Compound & Case & Theory & Remark & Passivation ΔE (exothermic negative) for atom exchange with orthorhombic S$_8$, Fermi level at mid-gap in amorphous In$_3$GaZn$_2$O$_8$ [eV] & Energy of the passivation reaction with H$_2$S that releases H$_2$ (negative = exothermic), E$_F$ at midgap of amorphous In$_3$GaZn$_2$O$_8$ [eV] \\
\hline
near-interfacial V_O defect with one S atom added, a-Al$_2$O$_3$ on a-In$_3$GaZn$_2$O$_8$ & z = 0.4 Å into amorphous Al$_2$O$_3$, with z = 0 at interface 1 & DFT (r2SCAN) & one site in one model; a lower structure may be missing; the passivant doesn't stay bonded at the defect; its depth differs with its charge; not checked against measurements & 1.60 & 1.88 \\